Computed values

1. amorphous SiO2 with 4.1 F per nm², etch step (*O)SiF3 + HF(g) + HF(g) → *OH + HF(g) + SiF4(g) (HF breaking the last Si-O back bond, with a second HF as the proton's relay; once the site has reacted with 1 HF), at the Si that starts bonded to F at 1.56, F at 1.57, F at 1.57 and O at 1.61 Å, whose 1.61 Å bond breaks, 1.45 nm² cell: r²SCAN+rVV10 (remark: one edge is a state of the slab's back; one patch of a glass that a learned potential made; one site of one small amorphous model; the surface is metastable, as it has a lower form) slab LUMO energy vs. vacuum after reaction, with any gas-phase product removed -1.92 eV
2. (0001) surface of β-Si$_3$N$_4$ bearing 6.0 NH$_2$ and 6.0 NH per square nanometer, band of the N-H stretch of hydrogen-bonded NH bonded to two Si (2 modes per cell) at the reacting site after the step N-H* + SiMe2(NMe2)2 → N-SiMe2(NMe2)* + HNMe2, 1.5 nm² cell: rev-vdW-DF2 (remark: the product may have lower forms) avg. bond length (stretching bonds) 1.035 angstrom
3. gas-phase reaction GeMe3(OAc) → GeMe3 + OAc: a collision-limit estimate on PBE0-D3(BJ) (remark: not checked against measurements) maximum possible log10 k∞ at 200 °C, k∞ in s⁻¹ -25.7, maximum possible log10 k∞ at 300 °C, k∞ in s⁻¹ -17.8, maximum possible log10 k∞ at 400 °C, k∞ in s⁻¹ -12.2
4. CsCl-type CaHg (Pm-3m): PBEsol + Boltzmann transport with electron-phonon scattering (remark: the same calculation in r2SCAN missed its lab check on Hall coefficients for a constant mean free path) ordinary low-field Hall coefficient R$_H$ at 295 K (negative for electrons) 0.243 ×10⁻¹⁰ m³/C, phonon-limited Hall mobility μ$_H$ at 295 K 2.2 cm2/V·s
5. thermal atomic layer deposition of Mo on Mo(110) using MoBr$_4$, CH$_3$CH$_2$I and H$_2$, pulsed in that order, doses: 10 Pa for 2 s then 100 Pa for 10 s then 100 Pa for 10 s, with 5 s purges: a mean-field microkinetic model on rev-vdW-DF2 (worse than guessing on published processes) (remark: this model missed its lab check; no growth of Mo, with solid MoBr2 favoured; that may be false, as this functional puts deposition too far uphill) net Mo atom uptake per ALD cycle at 100 °C 0.00 atoms/nm²
6. dissociation of Mo(HCl)NCl* into MoNCl* and HCl* on Mo/N-terminated β-Mo$_2$N(001): optB88-vdW//rev-vdW-DF2 (remark: the same calculation in rev-vdW-DF2 missed its lab check) transition-state energy relative to the adsorbed reactant 0.35 eV
7. CHCCHCHCCHC* fragmentation step giving CCHCHCCHC* + CH* on an Ru(10$\bar{1}$1) slab: harmonic transition-state theory on optB88-vdW//rev-vdW-DF2 (remark: the same calculation in rev-vdW-DF2 missed its lab check on barriers; no saddle, as the path falls straight to the products) 200 °C forward rate constant, log10(k/s⁻¹) 10.1, 300 °C forward rate constant, log10(k/s⁻¹) 10.6, 400 °C forward rate constant, log10(k/s⁻¹) 10.9, log10 of the reverse rate constant in s⁻¹ at 300 °C, per site at unit coverages -0.4
8. Si(100)-(2×1)-H with singly H-terminated dimer atoms, reaction Si-H* + Zr(NMe2)4 → Si-Zr(NMe2)3* + HNMe2 (ligand exchange on a hydrogen-ended surface), 1.18 nm² cell: RPBE//r²SCAN+rVV10 (remark: not checked against measurements) adsorption energy of the reactant before it reacts (negative values mean binding) 0.52 eV, energy of reaction between isolated reactants and isolated products 0.58 eV, pre-desorption reaction energy, from separated reactants to adsorbed products 1.04 eV, desorption energy of the gas-phase product -0.45 eV
9. intermediate of the gas-phase reaction Al(CH3CH(CH3)O)(CH3)2 + cyclo[OSiH2OSiH2OSiH2OSiH2] → Al(OSiH2OSiH2OSiH2OSiH2OCH(CH3)2)(CH3)2, singlet, with both the old and the new bonds; second reactant: a molecular model of a siloxane ring of four Si; surface modeled: silica: PBE0-D3(BJ)//ωB97X-D3(BJ) (remark: not checked against measurements) ΔH(298 K) relative to separated reactants -99.0 kJ/mol
10. acetic acid adsorbed on fluorinated rutile TiO2(110), with 5.2 terminal F and 5.2 bridging F per nm², coverage 0.87 per nm², intact: rev-vdW-DF2//r²SCAN+rVV10 (remark: not checked against measurements; depends on the slab's thickness; the surface is metastable, as it has a lower form) ΔE$_{ads}$ (negative means binding) -0.39 eV
11. clean amorphous HfO$_2$ surface, etch step PF3(g) → F (on 1 Hf) + PF2 (on 1 O) (PF3 breaking its P-F bond), 1.19 nm² cell: r²SCAN+rVV10 (remark: one patch of a glass that a learned potential made) Bader charge of the reacting O atom at the transition state -1.41 e, Bader charge of the reacting Hf atom at the transition state 2.71 e, Bader charge of the reacting P atom at the transition state 2.32 e, Bader charge of the reacting F atom at the transition state -0.76 e
12. clean W(110) single-crystal surface, ordered monolayer of the sulfonic acid C10H5F17O3S (R-SO3H → RSO3* + ½ H2, R = 1H,1H,2H,2H-perfluorodecyl): rev-vdW-DF2 (remark: this kind of calculation missed its lab check) packing density with the lowest energy per molecule among 2.36, 2.83 and 3.54 3.54 molecules/nm²
13. HCHO adsorbed on Ni/Si-terminated NiSi(111): rev-vdW-DF2 vibrational zero-point energy change accompanying adsorption 0.11 eV, net Bader charge of the adsorbate -1.35 e, work-function difference between the surface with and without the adsorbate, one adsorbate per 1.16 nm² -0.12 eV, highest adsorbate normal-mode frequency (harmonic approximation) 2976 1/cm
14. Si-terminated hexagonal MoSi$_2$(10$\bar{1}$1) with adsorbed MoO$_2$Br: rev-vdW-DF2 (remark: this method missed its lab check) binding energy to the surface (negative if bound) -4.82 eV, formation energy relative to Mo(s), HBr(g), H$_2$O(g) and H$_2$(g) -3.11 eV
15. cubic copper (Fm$\bar{3}$m), free-standing wire, 0.45 nm across and running along [100],, 5 atoms per repeat: PBEsol on rescaled r²SCAN geometries (remark: this method missed its lab check on elements' work functions) WF 4.35 eV
16. amorphous In-Ga-Zn-O (In:Ga:Zn = 1:2:1), O atom (bonded to 2 In and 1 Ga; 2.76 Å from the defect) at an O vacancy (charge 0; the missing O was bonded to 1 In, 1 Ga and 1 Zn; nearest metals Ga at 1.6 Å, Zn at 1.8 Å, In at 2.0 Å, Zn at 3.4 Å and Ga at 3.5 Å): HSE06 on r²SCAN geometries (remark: such values missed their lab check; a learned potential made the glass) C_Q(¹⁷O) -3.63 MHz
17. gas-phase dissociative electron attachment e⁻ + CoMe → Co⁻ + CH3: CCSD(T)//ωB97X-D3(BJ) (remark: not checked against measurements; spin-contaminated) minimum energy thermochemically required for the reaction at 0 K 1.49 eV
18. through-layer S divacancy on neighbouring sites of the two faces of free-standing single-layer 1T-ZrS$_2$: HSE06 hybrid DFT (remark: depends on the cell's size; the same atoms are lower as another defect; not checked against measurements) neutral defect formation energy (α-sulfur reference) 7.26 eV, formation energy in charge state 0 with the chemical potentials at the Zr-rich limit 1.97 eV, formation energy in charge state 0 with the chemical potentials at the S-rich limit 7.26 eV
19. wurtzite-phase ZnO in which sulfur occupies 4.17% of the anion positions, stress-free, Zn48O46S2 cell, single domain: DFT (PBEsol) (remark: the same calculation in r2SCAN+rVV10 missed its lab check) piezo coefficient d33 11.5 pm/V, piezo coefficient d31 -5.8 pm/V, piezo coefficient d15 -13.4 pm/V, d$_{33}$,f of a substrate-clamped film along the c axis 5.73 pm/V
20. H interstitial in 2:3:1 (In:Ga:Zn) amorphous In-Ga-Zn oxide, 174-atom sample no. 3: r2SCAN meta-GGA (remark: a learned potential made the glass; the activation energy is too high, to judge by measurements) E$_m$ (long-range, from the deepest site), q = +1 1.19 eV
21. α-germanium, W$_{\mathrm{Ge}}$ center, neutral, 2 unpaired electrons: r2SCAN meta-GGA W off-site displacement Δr 0.00 angstrom
22. fluorite-type nickel disilicide, Re$_{\mathrm{Ni}}$ center: DFT (PBEsol) (remark: not checked against measurements) change in defect formation energy at -1.5% volumetric strain under hydrostatic deformation 76 meV, change in defect formation energy at +1.5% volumetric strain under hydrostatic deformation -69 meV, strain-induced change in formation energy, (001) biaxial strain of -2% 124 meV, strain-induced change in formation energy, (001) biaxial strain of +2% -5 meV, formation energy relative to the unstrained crystal at -1% strain under [100] uniaxial stress 14 meV, formation energy relative to the unstrained crystal at +1% strain under [100] uniaxial stress -2 meV
23. AbA CaC stacking configuration of the H-MoSTe-on-MoSe$_2$ bilayer (S-Mo-Te, S facing MoSe$_2$), sites lettered from the bottom, anions in capitals, strained to a common lattice: HSE06 on r²SCAN+rVV10 geometries (remark: not checked against measurements) theoretical energy gap 0.84 eV
24. Al$_2$O$_3$ on InGa$_3$Zn$_2$O$_8$ (both amorphous), O atom (bonded to 1 H at 0.98 Å, 1 Ga at 1.84 Å and 1 Zn at 1.99 Å; bonded to the added H; 1.7 Å into the amorphous InGa3Zn2O8 from the interface) at a Ga vacancy with added 2 H (charge -1; 2.4 Å into the amorphous InGa3Zn2O8 from the interface) in a stack: HSE06 ΔSCF (remark: atoms' shifts narrowly missed their lab check; one small model of the interface; includes a wider rearrangement of the stack) ΔE$_B$(O 1s) referenced to the average line position inside the a-InGa$_3$Zn$_2$O$_8$ layer without the defect 0.30 eV
25. sphalerite-structure AlN:Nd (33.3 at.% of cations), stress-free, one quasi-random Al32Nd16N48 cell: HSE06 on r²SCAN+rVV10 geometries (remark: not checked against measurements; 4f levels left out) valence-band maximum relative to that of the wurtzite phase, aligned at the anions -0.10 eV, CBM offset from the wurtzite phase with alignment at the anions 0.03 eV
26. pristine (0001) facet of α-phase Al$_2$O$_3$, surface Al atom (bonded to 3 O, and to Cl of the adsorbate; 0.5 Å above the adsorbate-free surface's top heavy atom) beside reacted SiH3Cl (split into SiH3 (on O) and Cl (on Al)), coverage 0.73 per nm²: r²SCAN ΔSCF on r²SCAN+rVV10 geometries (remark: its lab check passed, but had no case like this; its calibration, in a metal, may not carry over; other products may be lower) Al 2p3/2 BE (vs. E$_{vac}$ of the adsorbate-free surface, one-point calibration to experiment) 77.83 eV
27. binding of Cl⁻ to [Fe(H$_2$O)$_6$]²⁺ in aqueous solution to form [FeCl(H$_2$O)$_5$]⁺ and H$_2$O: r²SCAN-D4/SMD//B3LYP-D4 with no outer waters (remark: the same calculation in ωB97M-V/SMD missed its lab check; the method's mean absolute error on like measurements is 8.8 log units) common logarithm of the equilibrium binding constant at 25 °C 8.8
28. cubic iron monoaluminide (Pm$\bar{3}$m), 1/2[1$\bar{1}$1](110) slip: r2SCAN meta-GGA (remark: not checked against measurements) unstable stacking fault energy γ$_{usf}$ with in-plane relaxation also allowed 781 mJ/m², u$_{max}$/u$_{slip}$ on the γ-line, relaxed both normal to the plane and sideways 0.52
29. substitutional defect Mg_Mo in an unsupported 2H-MoS$_2$ sheet one monolayer thick: r²SCAN+rVV10 with spin–orbit coupling (remark: such values missed their lab check) double acceptor level (−1/−2) above E$_v$ 1.92 eV, double acceptor level (−1/−2) below E$_c$ -0.19 eV, absolute (-1/-2) transition level (vacuum level = 0) -4.21 eV
30. splitting of surface-bound SiH$_2$N(C(CH$_3$)(NCH$_3$))(CH$_3$) into surface-bound SiHN(C(CH$_3$)(NCH$_3$))(CH$_3$) and one H adatom on the IrSi(011) slab terminated by silicon (bulk cell edges b < a < c): optB88-vdW//rev-vdW-DF2 (remark: not checked against measurements) ΔE$_r$ (each adsorbed species calculated separately) -0.41 eV
31. clean MgO(100), ligand transfer O* + Hhfac → O-H* + hfac*, which hands hfac to a top Mg atom (originally bonded to 5 O), 1.41 nm² cell: RPBE//r²SCAN+rVV10 (remark: not checked against measurements) product energy with respect to the separated reactants -0.19 eV
32. gaseous Mo(NH2)2Cl4: ωB97X-D3(BJ) molecular dipole moment 0.02 D